iridium aluminum germanide Ir₅Al₄Ge [P4/mmm, tetragonal], under uniaxial strain of +1% in the [110] direction | HISS | calculated VBM–CBM gap 0.00 eV